Calculated properties

Crystal & Symmetry & Method & Result \\
\hline
hexagonal BaCdPH & P63mc & PET-OMat-S+D3(BJ) (machine-learned potential) & isotropic shear modulus μ (Hill approximation) 30.60 GPa; VRH Young's modulus 75.57 GPa; second-order elastic constant C11 91.03 GPa; second-order elastic constant C12 33.94 GPa; second-order elastic constant C13 27.37 GPa; second-order elastic constant C33 72.11 GPa \\
BeZn2OTe2 & P63mc & HSE06 & calculated lowest direct band-gap energy E_dir 0.425 eV; hole effective mass (harmonic mean over directions) 0.343 m0 \\